layered perovskite K2SrTa2O7 (-2% uniaxial strain along [110]) was studied in HSE06, where its mean ε_trans equals 0.594 %.

TiPt8 (I4/mmm) (-1% uniaxial strain along [001]) was studied in r²SCAN, where its mean ε_trans equals 0.411 %.

Within HSE06, Mg2Hg2SSe3 (R3m) (-1.5% uniaxial strain along [1-100]) is found to have a mean ε_trans of 0.530 %.

Within r²SCAN, GaAl2P3 (P3m1) (-1.6% uniaxial strain along [0001]) is found to have a mean ε_trans of 0.322 %.

Within r²SCAN, CsNaCd2Sb2 (P-3m1) (+1.5% uniaxial strain along [1-100]) is found to have a mean ε_trans of -0.510 %.

Within r²SCAN, TiW2Mo4Al (R3m) (-2% uniaxial strain along [0001]) is found to have a mean ε_trans of 0.621 %.

Within r²SCAN, Cu3SbSe4 (I-42m) (-1% uniaxial strain along [001]) is found to have a mean ε_trans of 0.402 %.

hexagonal Mn3Ge (+0.75% uniaxial strain along [0001]) was studied in r²SCAN, where its mean ε_trans equals -0.140 %.

Within r²SCAN, NbW4Mo5 (P4/mmm) (-2% uniaxial strain along [001]) is found to have a mean ε_trans of 0.482 %.

MoTaS4 (P-6m2) (-1.5% uniaxial strain along [0001]) was studied in r²SCAN+rVV10, where its mean ε_trans equals 0.039 %.

HfNbS4 (P-3m1) (+0.8% uniaxial strain along [1-100]) was studied in r²SCAN+rVV10, where its mean ε_trans equals -0.155 %.

Within HSE06, Cs2TlCl5 (I4mm) (-1.5% uniaxial strain along [110]) is found to have a mean ε_trans of 0.722 %.

Within r²SCAN, Ru2AgCu5 (P3m1) (+3% uniaxial strain along [0001]) is found to have a mean ε_trans of -0.632 %.

Ti3NbC2N2 (R3m) (-1.5% uniaxial strain along [11-20]) was studied in r²SCAN, where its mean ε_trans equals 0.350 %.

In2AlSb3 (I4/mmm) (-3% uniaxial strain along [110]) was studied in r²SCAN, where its mean ε_trans equals 0.638 %.

Within r²SCAN, layered perovskite Sr2MoO4 (I4/mmm) (+1% uniaxial strain along [001]) is found to have a mean ε_trans of -0.203 %.

Within r²SCAN, SrAg3Al2 (P6/mmm) (-1.5% uniaxial strain along [0001]) is found to have a mean ε_trans of 0.498 %.

Within HSE06, La3YLu2O9 (P3m1) (+1.5% uniaxial strain along [0001]) is found to have a mean ε_trans of -0.366 %.

Gd2Pd6In (P-3m1) (-0.75% uniaxial strain along [0001]) was studied in PBEsol, where its mean ε_trans equals 0.265 %.

Hf2RuAl3 (P63/mmc) (+1.2% uniaxial strain along [11-20]) was studied in r²SCAN, where its mean ε_trans equals -0.304 %.

Within r²SCAN, Al3Cu4 (I4/mmm) (-0.5% uniaxial strain along [001]) is found to have a mean ε_trans of 0.208 %.

2H-CuGaO2 (P63/mmc) (-1% uniaxial strain along [0001]) was studied in PBEsol, where its mean ε_trans equals 0.337 %.

Within r²SCAN, ordered Ta0.5Nb0.5MnNi2 (P4/mmm) (+1% uniaxial strain along [001]) is found to have a mean ε_trans of -0.373 %.

In4AlN4As (R3m) (-1.2% uniaxial strain along [0001]) was studied in r²SCAN, where its mean ε_trans equals 0.316 %.

In2Al5As4Sb3 (R3m) (+0.75% uniaxial strain along [0001]) was studied in r²SCAN, where its mean ε_trans equals -0.157 %.

Within HSE06, Nb2Co2SiGe (P-4m2) (-1.2% uniaxial strain along [001]) is found to have a mean ε_trans of 0.318 %.

In6TeSe2S3 (P3m1) (-2% uniaxial strain along [11-20]) was studied in HSE06+D3, where its mean ε_trans equals 0.442 %.

Ba3ZnSe4 (R-3c) (+0.8% uniaxial strain along [0001]) was studied in r²SCAN, where its mean ε_trans equals -0.160 %.

LiH4PCO3 (P21/c) (+1.2% uniaxial strain along [010]) was studied in r²SCAN+D3(BJ) (remark: doubtful: the cell may not be fully relaxed), where its mean ε_trans equals -0.506 %.

Within r²SCAN, Hf4Co2Cu (R-3m) (-2.4% uniaxial strain along [0001]) is found to have a mean ε_trans of 0.834 %.

Within HSE06+D3, ordered GaTe0.5S0.5 (P-3m1) (+1.6% uniaxial strain along [1-100]) is found to have a mean ε_trans of -0.434 %.

Pd9CuSn2 (P4/mmm) (+2% uniaxial strain along [110]) was studied in r²SCAN, where its mean ε_trans equals -0.788 %.